DFT results

Compound	Symmetry	Theory	Result
Pt2AgCd7	R-3m	r2SCAN	net magnetization 0.0 Bohr magnetons per atom
Co9Pt	Amm2	r2SCAN	V/N 11 A^3/atom
Ra2SrI6	P-3m1	r2SCAN+rVV10	V/N 47 A^3/atom
stibnite Sb2S3	Pnma	r2SCAN+rVV10	net magnetization 0.0 Bohr magnetons per atom